DFT results

According to r2SCAN meta-GGA, V_N near the SiO<sub>2</sub>/GaN interface on the polar faces of GaN (5.9 Å into the GaN from interface 2 (N-face (000-1) GaN against SiO<sub>2</sub>), site bonded to 4 Ga) (remark: one site in one model; not converged with the cell's size; the same calculation in HSE06 missed its lab check) has a U_eff = E(q+1) + E(q−1) − 2E(q) at q = +2 of -0.04 eV.